DFT results

Ga4SnSb2Se [I-42m] was studied in hybrid DFT (HSE06), where its formation energy equals -0.25 eV atom⁻¹.
Within r2SCAN+rVV10, orthorhombic intermetallic SrPtIn [Pnma] is found to have a modulus of rigidity (G) of 29 GPa and a Young modulus of 78 GPa.